Computed values

Compound & Symmetry & Method & Result \\
\hline
TaSiC$_{2}$ & R3m, rhombohedral & DFT-PBEsol & elastic stiffness c13 109.3 GPa; elastic stiffness c33 399.9 GPa; elastic stiffness c44 49.84 GPa; orientationally averaged unscreened plasma frequency 3.830 eV; free-carrier plasma energy in the ab plane 3.787 eV; c-axis Drude plasma frequency 3.915 eV \\
NiAs-type BiNi & P6$_{3}$/mmc, hexagonal & DFT-PBEsol & elastic stiffness c13 83.19 GPa; elastic stiffness c33 155.9 GPa; elastic stiffness c44 56.20 GPa; Poisson's ratio (Voigt–Reuss–Hill average) 0.317; longitudinal sound speed in the polycrystalline material 3.738 km/s; aggregate shear-wave velocity V$_{S}$ 1.937 km/s \\